DFT results

## KMn$_4$O$_8$ [I4/m]
PBEsol results
B$_0$: 161 GPa

## Rb2PdSi5S12 [P4/n]
r2SCAN results
B$_0$: 15 GPa

## Ba$_7$Ta$_6$O$_{21}$ [P6$_3$/mmc]
r²SCAN+rVV10 results
B$_0$: 136 GPa

## ScTi$_5$N$_4$ [C2/m]
r2SCAN results
B$_0$: 196 GPa